First-principles data

crystal & case & theory & remark & result \\
\hline
wurtzite AlN with Sc on 33.3% of the cation sites & (0001) film at +1% biaxial strain, one quasi-random Al32Sc16N48 cell, uniform polarization reversal through the layered hexagonal structure & r2SCAN+rVV10 & - & cell volume per cation at the saddle point 20.85 Å3; c/a (TS) 1.347; computed energy band gap (at the transition state) 1.72 eV \\
wurtzite GaN with Sc on 25% of the cation sites & stress-free, one quasi-random Ga36Sc12N48 cell, uniform polarization reversal through the layered hexagonal structure & r2SCAN+rVV10 & - & cell volume per cation at the saddle point 23.07 Å3; c/a (TS) 1.339; computed energy band gap (at the transition state) 2.04 eV \\
Sr-doped polar orthorhombic Hf$_{0.5}$Zr$_{0.5}$O$_{2}$ (Pca2₁) with Sr on 3.12% of cation sites and charge-compensating vacancies on 1.56% of O sites & (111) film, +3% epitaxial strain, one Zr$_{16}$Hf$_{15}$SrO$_{63}$ SQS supercell & r2SCAN+rVV10 & - & cell volume normalized per cation site 34.88 Å3; avg. polar displacement of anions vs. ideal fluorite lattice sites 0.238 Å; mean biaxial stress (tension positive) 8.3 GPa \\
polar orthorhombic (Pca21) ZrO2 with Ti on 12.5% of the cation sites & (111) film at 0% biaxial strain, one quasi-random Zr28Ti4O64 cell & r2SCAN+rVV10 & - & cell volume normalized per cation site 33.33 Å3; avg. polar displacement of anions vs. ideal fluorite lattice sites 0.268 Å; mean biaxial stress (tension positive) -0.3 GPa \\
Nb,N-codoped polar orthorhombic HfO$_{2}$ (Pca2₁) with Nb on 3.12% of cation sites and N on 1.56% of anion sites & σ = 0, one Hf$_{31}$NbO$_{63}$N SQS supercell, coherent polarization reversal with polar/spacer layer exchange & r2SCAN+rVV10 & another path to the same state is lower & cell volume per cation at the saddle point 35.11 Å3; computed energy band gap (at the transition state) 3.89 eV \\
orthorhombic antipolar Hf$_{0.5}$Zr$_{0.5}$O$_{2}$ (space group No. 61, Pbca) containing gadolinium on 6.25% of its cation sites and charge-balancing oxygen vacancies on 1.56% of its O sites & epitaxial constraint: polar phase (111), biaxial strain 0%, orientation of lowest energy for this phase, 1 SQS, Hf$_{15}$Zr$_{15}$Gd$_{2}$O$_{63}$ & r2SCAN+rVV10 & - & cell volume normalized per cation site 33.74 Å3; mean biaxial stress (tension positive) 0.3 GPa \\
Gd-doped polar orthorhombic ZrO$_{2}$ (Pca2₁) with Gd on 6.25% of cation sites and charge-compensating vacancies on 1.56% of O sites & (001)-oriented film at -2% epitaxial strain, biaxial, one Zr$_{30}$Gd$_{2}$O$_{63}$ special quasirandom structure, uniform switching through the t-phase & r2SCAN+rVV10 & 4f levels left out & cell volume per cation at the saddle point 33.48 Å3; computed energy band gap (at the transition state) 4.17 eV \\
rs-Al$_{0.75}$Sc$_{0.25}$N doped with 6.25 cat.% Zn and compensated by V_N on 2.08% of the N sites & cell and ions relaxed to zero stress, single Al$_{33}$Sc$_{12}$Zn$_{3}$N$_{47}$ SQS cell & r2SCAN+rVV10 & - & cell volume normalized per cation site 18.37 Å3 \\
polar orthorhombic (Pca21) HfO2 with Nd on 12.5% of the cation sites and compensating vacancies on 3.12% of the O sites & stress-free, one quasi-random Hf28Nd4O62 cell & r2SCAN+rVV10 & the polar phase is strongly distorted & cell volume normalized per cation site 34.22 Å3; avg. polar displacement of anions vs. ideal fluorite lattice sites 0.188 Å \\
non-polar orthorhombic (Pbcn) HfO2 with Y on 6.25% of the cation sites and compensating vacancies on 1.56% of the O sites, with the dopants filling adjacent cation planes in turn, normal to the polar phase's b axis & Hf$_{30}$Y$_{2}$O$_{63}$ supercell, cell shape and volume relaxed to zero stress & r2SCAN+rVV10 & - & cell volume normalized per cation site 36.73 Å3 \\
polar orthorhombic (Pca21) ZrO$_{2}$ with Si on 6.25% of the cation sites & (001) film, biaxial strain ε = -2%, one Zr$_{30}$Si$_{2}$O$_{64}$ quasirandom cell, lowest-lying unconstrained +P to −P path found, 32 f.u. & r2SCAN+rVV10 & - & cell volume per cation at the saddle point 32.91 Å3; computed energy band gap (at the transition state) 4.24 eV \\
AlN (wurtzite), Mg content 8.33% and Hf content 8.33% of cation sites & cell and ions relaxed to zero stress, single Al$_{40}$Mg$_{4}$Hf$_{4}$N$_{48}$ SQS cell & r2SCAN+rVV10 & - & cell volume normalized per cation site 21.77 Å3; c-to-a ratio 1.576; u$_{avg}$ (wurtzite internal parameter) 0.3864 \\
wurtzite AlN containing 16.7 at.% indium relative to total cations & (0001) film, 0% biaxial strain, Al$_{40}$In$_{8}$N$_{48}$ SQS cell, homogeneous polarization switching via the h-BN-like structure & r2SCAN+rVV10 & - & cell volume per cation at the saddle point 20.29 Å3; c/a (TS) 1.468; computed energy band gap (at the transition state) 2.94 eV \\
polar orthorhombic (Pca21) HfO2 with Ti on 6.25% of the cation sites & (001) film at -2% biaxial strain, one quasi-random Hf30Ti2O64 cell & r2SCAN+rVV10 & - & cell volume normalized per cation site 31.93 Å3; avg. polar displacement of anions vs. ideal fluorite lattice sites 0.303 Å; mean biaxial stress (tension positive) -10.4 GPa \\
GaN with 33.3% cation-site Y doping in the layered-hexagonal (h-BN-type) phase, layers held planar & Ga$_{32}$Y$_{16}$N$_{48}$ SQS supercell, one configuration, coherent with wurtzite (0001) at +1% biaxial strain & r2SCAN+rVV10 & - & cell volume normalized per cation site 25.81 Å3; c-to-a ratio 1.475; mean biaxial stress (tension positive) -9.2 GPa \\
wurtzite AlN containing 33.3 at.% gadolinium relative to total cations & (0001) film, +3% biaxial strain, Al$_{32}$Gd$_{16}$N$_{48}$ SQS cell, homogeneous polarization switching via the h-BN-like structure & r2SCAN+rVV10 & 4f levels left out & cell volume per cation at the saddle point 24.86 Å3; c/a (TS) 1.398; computed energy band gap (at the transition state) 1.71 eV \\
polar orthorhombic (Pca21) ZrO$_{2}$ with Ge on 6.25% of the cation sites & (001) film, 0% epitaxial strain, one Zr$_{30}$Ge$_{2}$O$_{64}$ SQS supercell & r2SCAN+rVV10 & - & cell volume normalized per cation site 33.84 Å3; avg. polar displacement of anions vs. ideal fluorite lattice sites 0.233 Å; mean biaxial stress (tension positive) 0.0 GPa \\
wurtzite GaN containing 33.3 at.% scandium relative to total cations & (0001) film, +1% biaxial strain, Ga$_{32}$Sc$_{16}$N$_{48}$ SQS cell, homogeneous polarization switching via the h-BN-like structure & r2SCAN+rVV10 & - & cell volume per cation at the saddle point 22.86 Å3; c/a (TS) 1.427; computed energy band gap (at the transition state) 2.38 eV \\
nonpolar orthorhombic Pbcn polymorph of Hf$_{0.5}$Zr$_{0.5}$O$_{2}$ at an Ti cation fraction of 6.25% & epitaxial constraint: polar phase (111), biaxial strain +3%, orientation of lowest energy for this phase, 1 SQS, Hf$_{15}$Zr$_{15}$Ti$_{2}$O$_{64}$ & r2SCAN+rVV10 & - & cell volume normalized per cation site 36.08 Å3; mean biaxial stress (tension positive) 3.6 GPa \\
zinc blende ZnO with Ca on 50% of the cation sites & stress-free, one quasi-random Zn24Ca24O48 cell & r2SCAN+rVV10 & - & cell volume normalized per cation site 28.36 Å3 \\
GaN (wurtzite), Ca content 25% and Zr content 25% of cation sites & cell and ions relaxed to zero stress, single Ga$_{24}$Ca$_{12}$Zr$_{12}$N$_{48}$ SQS cell & r2SCAN+rVV10 & - & cell volume normalized per cation site 27.44 Å3; c-to-a ratio 1.521; u$_{avg}$ (wurtzite internal parameter) 0.3966 \\
Gd,F-codoped polar orthorhombic HfO$_{2}$ (Pca2₁) with Gd on 6.25% of cation sites and F on 3.12% of anion sites & cell and ions relaxed to zero stress, single Hf$_{30}$Gd$_{2}$O$_{62}$F$_{2}$ SQS cell & r2SCAN+rVV10 & - & cell volume normalized per cation site 33.64 Å3; avg. polar displacement of anions vs. ideal fluorite lattice sites 0.280 Å \\
antipolar orthorhombic Pbca ZrO$_{2}$ with an uncompensated oxygen-vacancy concentration of 1.56% of O sites & Zr$_{32}$O$_{63}$ supercell, cell shape and volume relaxed to zero stress & r2SCAN+rVV10 & - & cell volume normalized per cation site 33.59 Å3 \\
layered hexagonal (held flat) GaN with La on 16.7% of the cation sites & stress-free, one quasi-random Ga40La8N48 cell & r2SCAN+rVV10 & - & cell volume normalized per cation site 25.70 Å3; c-to-a ratio 1.458 \\